Computed values

We ran LDA + Kubo-Greenwood on PBEsol geometries on CoAl (amorphous) (melt-quenched, begun with parallel moments, atoms at rest) (remark: the same calculation in PBEsol missed its lab check on glasses; a learned potential made the glass) and found that its residual resistivity of one spin channel alone (spin parallel to the starting moments) is 310 μΩ cm and its residual resistivity of one spin channel alone (spin antiparallel to the starting moments) is 370 μΩ cm. When antisite disorder in Os$_2$Al$_3$ (I4/mmm, tetragonal) (long-range order parameter 0.00, where 1 is ordered and 0 random, begun with parallel moments, atoms at rest, averaged over directions) is calculated with LDA + Kubo-Greenwood on PBEsol geometries (remark: not checked against measurements; the lattice partly rebuilt itself on relaxing; a cell changed shape, which a film might not allow), the residual resistivity of one spin channel alone (spin parallel to the starting moments) is 550 μΩ cm and the residual resistivity of one spin channel alone (spin antiparallel to the starting moments) is 550 μΩ cm.